Calculated properties

amorphous multicomponent oxide with In, Ga and Zn cations in a mole ratio of 1:4:1, Ga atom (bonded to 4 O; 3.65 Å from the defect) at an O vacancy (charge 0; the missing O was bonded to 3 Ga and 1 Zn; nearest metals Ga at 1.4 Å, Ga at 1.8 Å, Ga at 2.4 Å, Zn at 2.5 Å and Ga at 3.7 Å) | HSE06 on r2SCAN geometries (remark: such values missed their lab check; a learned potential made the glass; the sign means little, as η is near 1) | ⁷¹Ga quadrupole coupling C_Q (eQV_zz/h) 10.9 MHz
amorphous Ga-Zn oxide (Ga:Zn = 5:1), Ga atom (bonded to 4 O; 3.00 Å from the defect) at an O vacancy with one H 2.4 Å away (charge -1; as H on metal; the missing O was bonded to 3 Ga; the metals nearest to the vacant site are Ga at 1.5 Å, Ga at 1.7 Å, Ga at 2.1 Å, Ga at 3.1 Å and Zn at 3.4 Å) | LAK on r2SCAN geometries (remark: such values missed their lab check; a learned potential made the glass; metals trap two of the electrons) | ⁷¹Ga quadrupole coupling C_Q (eQV_zz/h) -18.7 MHz
Ga2O3 in the amorphous state, Ga atom (bonded to 4 O; 2.99 Å from the defect) at interstitial H (charge -1; as H on metal; nearest metals Ga at 1.6 Å, Ga at 2.5 Å, Ga at 3.0 Å, Ga at 3.2 Å and Ga at 3.3 Å) | HSE06 on r2SCAN geometries (remark: such values missed their lab check; a learned potential made the glass; usually not the lowest form at this charge; includes a lasting rearrangement of the glass) | ⁷¹Ga quadrupole coupling C_Q (eQV_zz/h) 13.4 MHz
amorphous In-Ga oxide (In:Ga = 1:2), Ga atom (bonded to 5 O at 1.89 to 1.99 Å), defect-free, quenched sample 5 | HSE06 on r2SCAN geometries (remark: such values missed their lab check; a learned potential made the glass) | ⁷¹Ga quadrupole coupling C_Q (eQV_zz/h) -11.5 MHz
amorphous Ga-Zn-O with Ga:Zn = 1:1, Ga atom (bonded to 4 O; 3.68 Å from the defect) at an O vacancy (charge +2; the missing O was bonded to 2 Ga and 1 Zn; nearest metals Ga at 2.0 Å, Ga at 2.1 Å, Zn at 2.1 Å, Ga at 2.2 Å and Ga at 3.2 Å) | DFT (r2SCAN) (remark: such values missed their lab check; a learned potential made the glass; includes a lasting rearrangement of the glass) | ⁷¹Ga quadrupole coupling C_Q (eQV_zz/h) -14.0 MHz | EFG asymmetry parameter η 0.14
amorphous Ga-Zn oxide (Ga:Zn = 2:1), Ga atom (with a share of the trapped electrons; neighbours O at 1.88, 1.90 and 1.93 Å; nearest metal Ga at 2.59 Å; 1.49 Å from the defect) at an O vacancy with one H 2.8 Å away (charge -1; as H on metal; the missing O was bonded to 2 Ga and 1 Zn; the metals nearest to the vacant site are Ga at 1.5 Å, Ga at 1.5 Å, Zn at 2.6 Å, Ga at 3.5 Å and Zn at 3.5 Å) | LAK on r2SCAN geometries (remark: such values missed their lab check; a learned potential made the glass; metals trap two of the electrons) | ⁷¹Ga quadrupole coupling C_Q (eQV_zz/h) -20.0 MHz | EFG asymmetry parameter η 0.51
amorphous In-Ga-O with In:Ga = 1:5, Ga atom (bonded to 4 O; 3.30 Å from the defect) at an O vacancy (charge 0; the missing O was bonded to 1 In and 2 Ga; nearest metals Ga at 1.6 Å, Ga at 2.1 Å, In at 2.2 Å, Ga at 3.0 Å and Ga at 3.3 Å) | DFT (r2SCAN) (remark: such values missed their lab check; a learned potential made the glass) | ⁷¹Ga quadrupole coupling C_Q (eQV_zz/h) 17.2 MHz | EFG asymmetry parameter η 0.47
amorphous multicomponent oxide with In, Ga and Zn cations in a mole ratio of 2:3:1, Ga atom (bonded to 4 O; 3.47 Å from the defect) at an O vacancy (charge 0; the missing O was bonded to 3 In; nearest metals In at 1.8 Å, In at 2.0 Å, In at 2.5 Å, Zn at 3.4 Å and Ga at 3.5 Å) | DFT (r2SCAN) (remark: such values missed their lab check; a learned potential made the glass; the sign means little, as η is near 1) | ⁷¹Ga quadrupole coupling C_Q (eQV_zz/h) -18.3 MHz | EFG asymmetry parameter η 0.94
amorphous multicomponent oxide with In, Ga and Zn cations in a mole ratio of 1:3:2, Ga atom (neighbours O at 1.91, 1.91, 1.99, 2.06 and 2.12 Å; H at 1.88 Å; nearest metal Zn at 2.86 Å; 1.88 Å from the defect) at interstitial H (charge -1; as H on metal; nearest metals In at 1.9 Å, Ga at 1.9 Å, Zn at 2.0 Å, Ga at 3.1 Å and Ga at 3.3 Å) | LAK on r2SCAN geometries (remark: such values missed their lab check; a learned potential made the glass; usually not the lowest form at this charge; the sign means little, as η is near 1) | ⁷¹Ga quadrupole coupling C_Q (eQV_zz/h) 16.0 MHz | EFG asymmetry parameter η 0.94
amorphous Ga-Zn-O with Ga:Zn = 1:2, Ga atom (bonded to 4 O; 2.55 Å from the defect) at interstitial H (charge -1; as H on metal; nearest metals Ga at 1.5 Å, Ga at 2.6 Å, Zn at 2.9 Å, Zn at 3.0 Å and Ga at 3.1 Å) | HSE06 on r2SCAN geometries (remark: such values missed their lab check; a learned potential made the glass; usually not the lowest form at this charge; includes a lasting rearrangement of the glass) | ⁷¹Ga quadrupole coupling C_Q (eQV_zz/h) 8.6 MHz
amorphous In-Ga-Zn oxide (In:Ga:Zn = 2:1:2), Ga atom (bonded to 4 O; 3.60 Å from the defect) at an O vacancy with one H 2.3 Å away (charge -1; as H on metal; the missing O was bonded to 2 In and 1 Zn; the metals nearest to the vacant site are In at 1.6 Å, In at 1.8 Å, Zn at 2.3 Å, Zn at 2.8 Å and Zn at 3.3 Å) | LAK on r2SCAN geometries (remark: such values missed their lab check; a learned potential made the glass; metals trap two of the electrons, and in HSE06 such forms are almost never as stable as charge +1) | ⁷¹Ga quadrupole coupling C_Q (eQV_zz/h) 30.2 MHz
amorphous multicomponent oxide with In, Ga and Zn cations in a mole ratio of 2:1:3, Ga atom (bonded to 4 O at 1.83 to 1.89 Å), sample 6, generated by quenching, no defect introduced | DFT (r2SCAN) (remark: such values missed their lab check; a learned potential made the glass) | ⁷¹Ga quadrupole coupling C_Q (eQV_zz/h) 15.8 MHz | EFG asymmetry parameter η 0.60
amorphous In-Ga-O with In:Ga = 3:1, Ga atom (bonded to 6 O at 1.93 to 2.16 Å), sample 8, generated by quenching, no defect introduced | HSE06 on r2SCAN geometries (remark: such values missed their lab check; a learned potential made the glass) | ⁷¹Ga quadrupole coupling C_Q (eQV_zz/h) 20.6 MHz
amorphous multicomponent oxide with In, Ga and Zn cations in a mole ratio of 3:1:1, Ga atom (bonded to 4 O at 1.79 to 1.87 Å), sample 8, generated by quenching, no defect introduced | DFT (r2SCAN) (remark: such values missed their lab check; a learned potential made the glass) | ⁷¹Ga quadrupole coupling C_Q (eQV_zz/h) 12.7 MHz | EFG asymmetry parameter η 0.23
amorphous multicomponent oxide with In, Ga and Zn cations in a mole ratio of 3:2:1, Ga atom (bonded to 4 O; 3.25 Å from the defect) at an O vacancy holding one H (charge -1; as H on metal; the missing O was bonded to 2 In and 1 Ga; nearest metals In at 1.9 Å, In at 2.1 Å, Ga at 2.4 Å, Ga at 3.3 Å and Ga at 3.4 Å) | HSE06 on r2SCAN geometries (remark: such values missed their lab check; a learned potential made the glass; it may ionize in a larger cell; metals trap two of the electrons, and in HSE06 such forms are almost never as stable as charge +1) | ⁷¹Ga quadrupole coupling C_Q (eQV_zz/h) -20.7 MHz
amorphous In-Ga-O with In:Ga = 2:1, Ga atom (bonded to 5 O; 3.13 Å from the defect) at interstitial H (charge +1; as a hydroxyl; nearest metals In at 2.4 Å, In at 2.4 Å, In at 3.0 Å, Ga at 3.1 Å and Ga at 3.1 Å) | DFT (r2SCAN) (remark: such values missed their lab check; a learned potential made the glass) | ⁷¹Ga quadrupole coupling C_Q (eQV_zz/h) -17.9 MHz | EFG asymmetry parameter η 0.81
amorphous In-Ga oxide (In:Ga = 1:1), Ga atom (bonded to 4 O; 3.94 Å from the defect) at interstitial H (charge -1; as a hydroxyl; nearest metals In at 2.4 Å, Ga at 2.6 Å, In at 2.8 Å, Ga at 3.1 Å and Ga at 3.3 Å) | HSE06 on r2SCAN geometries (remark: such values missed their lab check; a learned potential made the glass; metals trap two of the electrons, and in HSE06 such forms are almost never as stable as charge +1) | ⁷¹Ga quadrupole coupling C_Q (eQV_zz/h) 19.5 MHz
amorphous multicomponent oxide with In, Ga and Zn cations in a mole ratio of 1:3:6, Ga atom (bonded to 4 O; 3.65 Å from the defect) at an O vacancy holding two H (charge 0; as two H on metals; the missing O was bonded to 1 Ga and 3 Zn; nearest metals Ga at 1.6 Å, Zn at 2.1 Å, Zn at 2.2 Å, Zn at 2.7 Å and Zn at 3.4 Å) | LAK on r2SCAN geometries (remark: such values missed their lab check; a learned potential made the glass; the sign means little, as η is near 1) | ⁷¹Ga quadrupole coupling C_Q (eQV_zz/h) -19.8 MHz